| Compound | Space group | Case | Method | Remark | Result |
|---|---|---|---|---|---|
| SiC | F-43m, #216 | Ga on Si's site at the intrinsic stacking fault on (111), net charge -1, measured from its energy in the bulk on whichever side of the polar fault is lower in energy | r²SCAN (VASP) | not checked against measurements; uncertain by about 0.01 eV from the potential step across the fault | E_site at d = 0.3 Å from the fault center (cation-face side, hexagonal layer) 0.078 eV; relative defect energy ΔE at a hexagonal (h) site 2.2 Å from the fault mid-plane towards the anion-polar face -0.028 eV; E_seg (cubic stacking, 2.8 Å from the fault midplane toward the cation face) 0.224 eV; relative energy of the site in a cubic-stacked layer 4.7 Å from the fault centre towards the anion-terminated face -0.010 eV; relative energy of the site in a cubic-stacked layer 12.3 Å from the fault centre towards the anion-terminated face -0.001 eV |
| Ge | Fd-3m, #227 | interstitial He at the extrinsic stacking fault on (111), charge state 0, relative to its most stable bulk site | PBEsol on rescaled r²SCAN geometries (VASP) | not checked against measurements | site energy ΔE for 4-fold Ge coordination, 0.4 Å from the central plane of the planar defect 0.013 eV; site energy ΔE for 6-fold Ge coordination, 3.3 Å from the central plane of the planar defect -0.246 eV |
| GaAs | F-43m | Ti on Ga's site at the antiphase boundary on (110), after sliding sideways from the ideal structure, charge +1, relative to its site in the bulk | HSE06 on r²SCAN geometries (VASP) | not checked against measurements | segregation energy at a site with 1 gallium and 3 arsenic neighbours, 0.9 Å from the fault centre 0.528 eV; site energy ΔE for 4-fold As coordination, 3.0 Å from the central plane of the planar defect -0.029 eV |